Simulation summary

B₂HfZr (R3m)
functional: DFT-r2SCAN
D_calc: 8.93 g/cm3
cohesive energy Ec: 6.88 eV per atom
density of states at the Fermi energy: 0.29 per eV per atom

BiNaO₆Ti₂ (Pmc2₁)
functional: DFT-r2SCAN
D_calc: 6.07 g/cm3
energy above the convex hull of competing phases: 0 meV atom⁻¹
cohesive energy Ec: 5.63 eV per atom
expt.: Na0.5Bi0.5TiO3 (alloy, rhombohedral perovskite, R3c): density = 6.01 g/cm³ (ceramic, X-ray density, powder XRD Rietveld)

Al₆H₄Li₅ (R3̄m)
functional: r2SCAN+rVV10
D_calc: 1.88 g/cm3
energy above the convex hull of competing phases: 34 meV atom⁻¹
density of states at the Fermi energy: 0.15 per eV per atom

RbLiO (Pnma)
functional: DFT-r2SCAN
D_calc: 3.56 g/cm3
energy above the convex hull of competing phases: 0 meV atom⁻¹
cohesive energy Ec: 3.24 eV per atom

ScSe₄Y (P4mm)
functional: optB86b-vdW
D_calc: 5.81 g/cm3
energy above the convex hull of competing phases: 71 meV atom⁻¹
density of states at the Fermi energy: 0.19 per eV per atom

BaOs₂P₂ (I4/mmm)
functional: DFT-r2SCAN
D_calc: 9.55 g/cm3
energy above the convex hull of competing phases: -131 meV atom⁻¹
cohesive energy Ec: 5.79 eV per atom
density of states at the Fermi energy: 0.34 per eV per atom

HfSI (P42/mmc)
functional: r2SCAN+rVV10
D_calc: 7.19 g/cm3
energy above the convex hull of competing phases: 29 meV atom⁻¹
cohesive energy Ec: 5.17 eV per atom
density of states at the Fermi energy: 0.40 per eV per atom

Th2GeAs (P4/mmm)
functional: DFT-r2SCAN
D_calc: 9.15 g/cm3
energy above the convex hull of competing phases: -5 meV atom⁻¹
cohesive energy Ec: 5.94 eV per atom
density of states at the Fermi energy: 0.43 per eV per atom

F₄LiLu (I4/mcm)
functional: DFT-r2SCAN
D_calc: 6.24 g/cm3
energy above the convex hull of competing phases: 34 meV atom⁻¹
cohesive energy Ec: 5.54 eV per atom
expt.: F4LiLu (scheelite, I41/a): density = 6.186 g/cm³ (300 K)

NiCrI5 (Cm)
functional: r2SCAN+rVV10
D_calc: 5.59 g/cm3
cohesive energy Ec: 2.71 eV per atom

CaLiSb (P6₃mc)
functional: DFT-PBEsol
D_calc: 3.94 g/cm3

CaSi₂Zn₂ (I4/mmm)
functional: DFT-PBE
D_calc: 4.12 g/cm3
energy above the convex hull of competing phases: 11 meV atom⁻¹
cohesive energy Ec: 2.94 eV per atom
density of states at the Fermi energy: 0.19 per eV per atom

ScSiTe3 (R-3)
functional: r2SCAN+D4
D_calc: 4.90 g/cm3
energy above the convex hull of competing phases: -47 meV atom⁻¹

I₄O₂Y₂Zr (P3m1)
functional: optB86b-vdW
D_calc: 5.77 g/cm3
energy above the convex hull of competing phases: 58 meV atom⁻¹
density of states at the Fermi energy: 0.05 per eV per atom

BrTeY (Pmmn)
functional: r2SCAN+D4
D_calc: 4.66 g/cm3
energy above the convex hull of competing phases: 18 meV atom⁻¹

CIrLa (P4₂/mmc)
functional: DFT-r2SCAN
D_calc: 9.94 g/cm3
energy above the convex hull of competing phases: -8 meV atom⁻¹
cohesive energy Ec: 6.79 eV per atom
density of states at the Fermi energy: 0.35 per eV per atom

BeF₃Na (P2₁)
functional: DFT-r2SCAN
D_calc: 2.50 g/cm3
energy above the convex hull of competing phases: 22 meV atom⁻¹
cohesive energy Ec: 4.81 eV per atom

Pd₇Ti (Fm3̄m)
functional: DFT-r2SCAN
D_calc: 11.07 g/cm3
energy above the convex hull of competing phases: 72 meV atom⁻¹
cohesive energy Ec: 4.49 eV per atom
density of states at the Fermi energy: 1.00 per eV per atom

LiTeF5 (C2)
functional: DFT (LDA)
D_calc: 4.09 g/cm3

CsMgH3 (R-3m)
functional: r2SCAN+rVV10
D_calc: 3.27 g/cm3
energy above the convex hull of competing phases: -4 meV atom⁻¹
cohesive energy Ec: 2.28 eV per atom

Ga₄V (Im3̄m)
functional: DFT-PBEsol
D_calc: 5.85 g/cm3
density of states at the Fermi energy: 0.68 per eV per atom

Pb₂SbTe₄Tl (Cmmm)
functional: r2SCAN+rVV10
D_calc: 7.70 g/cm3
energy above the convex hull of competing phases: 3 meV atom⁻¹
cohesive energy Ec: 3.03 eV per atom

Ba₃O₅Sn (I4cm)
functional: r2SCAN+rVV10
D_calc: 6.16 g/cm3
cohesive energy Ec: 5.32 eV per atom

RuSi₃Th (I4mm)
functional: DFT-r2SCAN
D_calc: 7.83 g/cm3
energy above the convex hull of competing phases: -28 meV atom⁻¹
cohesive energy Ec: 5.99 eV per atom
density of states at the Fermi energy: 0.33 per eV per atom

BaClI (Pnma)
functional: DFT-r2SCAN
D_calc: 4.71 g/cm3
energy above the convex hull of competing phases: -39 meV atom⁻¹
cohesive energy Ec: 4.10 eV per atom
expt.: BaClI (Pnma): density = 4.6 g/cm³ (Eu-doped)

Ca₃N₂P₂Sr₃ (R32)
functional: DFT-PBEsol
D_calc: 3.48 g/cm3

Sr2H2(BH4)I (Pmm2)
functional: DFT-r2SCAN
D_calc: 3.53 g/cm3
energy above the convex hull of competing phases: 6 meV atom⁻¹
cohesive energy Ec: 3.24 eV per atom

BaCaO₆Zr₂ (Pmn2₁)
functional: DFT-r2SCAN
D_calc: 5.43 g/cm3
cohesive energy Ec: 6.81 eV per atom

As₂RaSr (P6₃/mmc)
functional: r2SCAN+rVV10
D_calc: 5.48 g/cm3
energy above the convex hull of competing phases: 7 meV atom⁻¹
cohesive energy Ec: 3.65 eV per atom

La3Ac3B2N7 (Cm)
functional: r2SCAN+rVV10
D_calc: 8.06 g/cm3
energy above the convex hull of competing phases: 1 meV atom⁻¹
cohesive energy Ec: 6.20 eV per atom
density of states at the Fermi energy: 0.08 per eV per atom

AlAuTi (P6₃/mmc)
functional: DFT-r2SCAN
D_calc: 9.20 g/cm3
energy above the convex hull of competing phases: -39 meV atom⁻¹
cohesive energy Ec: 4.44 eV per atom
density of states at the Fermi energy: 0.56 per eV per atom

TlPbBi (P-6m2)
functional: DFT-r2SCAN
D_calc: 10.77 g/cm3
cohesive energy Ec: 2.41 eV per atom
density of states at the Fermi energy: 0.45 per eV per atom